First-principles data

r²SCAN gives Si substituting for Ti at the coincidence interface of C54 TiSi2(001) with N-terminated TiN(111) (one antisite atom per 1.38 nm², matched at 7:19 surface cells, rotated by 4.2°, TiN strained by -3.1% and -3.6%, with a the shortest axis and c the longest) (remark: not checked against measurements; an idealized interface, with no sites tried inside the TiN; may depend strongly on the coverage; the fracture surfaces are metastable; the host has moments that may be an artifact; the conductor would break within itself first) a free-surface segregation energy from a substitutional site in bulk TiSi2 (negative if bound) (antisite atom on the TiN fracture surface) of -5.53 eV.